Mn₂NiMoO₆ (manganese nickel molybdenum oxide) (R3, #146) by r2SCAN-L (remark: doubtful) => density of states N(E) averaged over approximately EF ± 0.2 eV 0.578 states/eV per atom, spin polarisation in the vicinity of the Fermi level 2.73 %, largest local spin magnetic moment μ_spin 3.540 μ_B
L12 FePt3 (Pm-3m), +1.6% biaxial strain in the (001) plane by MVS (remark: not the ground state) => magnetic moment per atom 1.27 μB per atom [experiment: unstrained FePt3 (disordered, Fm-3m): saturation moment per atom 1 μB (disordered by plastic deformation, 24.9 at.% Fe)]
In-Rh-Pd-Zn compound InRhPdZn (F4̄3m, #216) by PBEsol (remark: without LO-TO splitting) => top zone-centre optical mode 193 1/cm
Zr-Fe-Al compound Zr₂Fe₂Al (Immm, #71), +1.5% [100] uniaxial strain by HSE06 => lowest optical-branch frequency at the BZ center (negative for an imaginary mode) 144.3 1/cm